Simulation summary

- bare Ru(0001), reaction HfCp2Cl2 → C10H9Cl2Hf* + H* (by C-H scission; HfCp2Cl2 = dichlorobis(cyclopentadienyl)hafnium) at a full inhibitor layer of butanethiol (bound by BuSH → C4H9S* + ½ H2; 5.7 per nm²), less one molecule per cell,, 1.57 nm² cell, gas at 10 Pa: transition-state theory on rev-vdW-DF2//r²SCAN+rVV10 (remark: not checked against measurements; an unconfirmed saddle; assumes that the H is carried off; with estimated vibrations) log10 of the net turnover frequency in s⁻¹ at 150 °C, neglecting competing reactions -13.9, log10 of the net turnover frequency in s⁻¹ at 250 °C, neglecting competing reactions -11.6, log10 of the net turnover frequency in s⁻¹ at 350 °C, neglecting competing reactions -10.0